InGa2As3 [Cc] | r2SCAN+rVV10 | single-crystal elastic constant C46: -11.6 GPa
strontium iron platinum oxide (Sr2FePtO6) [C2/m] | r2SCAN+U | formation enthalpy: -2.03 eV/atom
NaFe3(SO4)2(OH)6 [C2] | r2SCAN+U | formation enthalpy: -1.54 eV/atom
ZrSnTe4 [Cmc21] | r2SCAN+rVV10 shifted to the HSE06 gap | calculated offset of the absorption onset above the band gap: 0.46 eV | E_onset (direct absorption, α = 10/μm): 1.50 eV | direct optical absorption coefficient α at λ = 589 nm: 20 per μm | theoretical maximum power conversion efficiency of a 0.5 μm thick solar cell from direct absorption: 14.3 %
La3Au4Sn2 intermetallic [C2/m] | r2SCAN | bulk elastic modulus: 78 GPa
gamma-iron disilicide | r2SCAN | elastic shear modulus: 36.5 GPa | E: 101 GPa | transverse contraction ratio: 0.39 | D_calc: 4.80 g/cc | hydrostatic bulk modulus: 150 GPa | universal elastic anisotropy index: 0.93; vs measured: FeSi2 (Cmce): Young's modulus = 205 GPa, density = 4.94 g/cm³ (298 K, X-ray density), bulk modulus = 243.5 GPa
K2Mn(OH)6 [R-3] | r2SCAN+U shifted to the HSE06 gap | static index of refraction (electronic only): 1.75 | ε_inf: 3.05 | 589 nm refractive index: 1.79 | birefringence in the long-wavelength limit: 0.033 | optical anisotropy Δn (589 nm): 0.038 | Abbe no.: 26
Ta2V3Rh [P63/mmc] | r2SCAN | plasma energy ħω_p: 3.18 eV | v_F,rms: 2.62 ×10⁵ m/s | ρ·λ: 14.2 ×10⁻¹⁶ Ω m² | plasma frequency along the direction where it is lowest: 2.54 eV | ħω_p (max): 4.17 eV | product of resistivity and electron mean free path along the most favourable axis: 8.40 ×10⁻¹⁶ Ω m²
Sc4MgZnAl2 intermetallic [R-3m] | r2SCAN | elastic shear modulus: 49.8 GPa | E: 122 GPa | transverse contraction ratio: 0.23 | D_calc: 3.38 g/cc | hydrostatic bulk modulus: 74.4 GPa | universal elastic anisotropy index: 2.2
La4CoAu3 [P4/mmm] | r2SCAN | total magnetic moment per atom: 0.00 μB/atom
monoclinic BiBa2SbO6 | r2SCAN+SOC | valence-band spin splitting: 0.00 meV | valence-band spin-splitting coefficient α: 0.00 eV Å | conduction-band spin splitting: 0.00 meV | conduction-band spin-splitting constant α: 0.00 eV Å
Yb2Ni12P7 [P-6] | r2SCAN | color coordinate L*: 75 | CIELAB a*: 0.00 | CIELAB yellow-blue coordinate b*: 9 | CIELAB chroma: 9